According to HSE06 hybrid DFT, the point defect Pt(i) in alpha-quartz silica (in the lowest-lying minimum on its diffusion path) (remark: a rival form or path lies close; not checked against measurements) has a lowest principal elastic dipole moment at charge 0 (positive sign: defect expands the lattice) of 0.2 eV, a P_2 (q = 0), elastic dipole tensor eigenvalue with P_1 ≤ P_2 ≤ P_3 (positive for expansion) of 3.1 eV and a highest principal component of the elastic dipole tensor, P_max (charge state 0, positive for expansion of the host) of 12.4 eV.

At the harmonic transition-state theory on r2SCAN+rVV10//rev-vdW-DF2 level, MoO(NH2)Cl4_ads → MoOCl4_ads + NH2_ads on Mo2N(001) (β phase, Mo/N surface termination) (remark: the same calculation in rev-vdW-DF2 missed its lab check on barriers; may include the slab's own magnetism; the barrier may be too low, as DFT didn't follow the whole path) shows a log10 of the rate constant of the forward reaction in s⁻¹ at 200 °C of 6.4, a log10 of the rate constant of the forward reaction in s⁻¹ at 300 °C of 7.5 and a log10 of the rate constant of the forward reaction in s⁻¹ at 400 °C of 8.3.